{"formula": "a-Al2O3 with Mo(110) top and bottom electrodes", "case": "Al atom (bonded to 5 O at 1.79 to 2.04 Å; 4.8 Å into the amorphous Al2O3 from the electrode's outer plane) in a stack", "xc": "DFT (r2SCAN)", "remark": "one small model of the interface; the stack has a lower, rebuilt form", "Bader charge on Al in the ground state [e]": 2.59, "number of extra electrons on the core-ionised atom in bands within approximately 1 eV of the Fermi level": 0.01}
{"formula": "clean amorphous Al2O3", "case": "surface Al atom (bonded to 4 O; 2.2 Å below the adsorbate-free surface's top heavy atom) beside intact adsorbed pyridine, adsorbed at an areal density of 0.90/nm²", "xc": "r²SCAN on r²SCAN+rVV10 geometries", "remark": "one small patch, and a learned potential made the glass; a bond of the surface opens", "Bader charge on Al in the ground state [e]": 2.47, "Bader charge on Al in the core-hole state, including the charge of the hole [e]": 2.94}